DFT (r2SCAN) predicts that CaLa8Co4 (No. 12) has a formation energy of 0.0 eV/atom. DFT (r2SCAN) predicts that LaPd6Si4 (No. 187) has a formation energy of -0.8 eV/atom. r2SCAN+rVV10 predicts that KScP2S6 (No. 43) has a formation energy of -1.0 eV/atom. DFT (r2SCAN) gives YAgSnS4 (No. 74) a formation energy of -1.1 eV/atom. DFT (r2SCAN) gives ScCo2B2C (No. 139) a formation energy of -0.4 eV/atom. DFT (r2SCAN) predicts that Ta2CrFe (No. 225) has a formation energy of 0.0 eV/atom. r2SCAN+U gives KTl2NpF8 (No. 119) a formation energy of -3.0 eV/atom. r2SCAN+rVV10 predicts that Ca2InGaSe5 (No. 36) has a formation energy of -1.4 eV/atom. DFT (r2SCAN) predicts that LiSn2F5 (Cc) has a formation energy of -2.5 eV/atom. r2SCAN+rVV10 predicts that Pb2Br3F (No. 12) has a formation energy of -1.4 eV/atom. r2SCAN+rVV10 predicts that C2H5NS (P21/c) has a formation energy of -0.2 eV/atom. DFT (r2SCAN) gives CrPd3Au2 (No. 65) a formation energy of -0.2 eV/atom.